First-principles data

| Compound | Theory | Remark | ρ₀λ product (constant mean free path approximation) [×10⁻¹⁶ Ω m²] |
|---|---|---|---|
| β′-ZnAg | r2SCAN + spin-orbit coupling | not checked against measurements | 8.16 |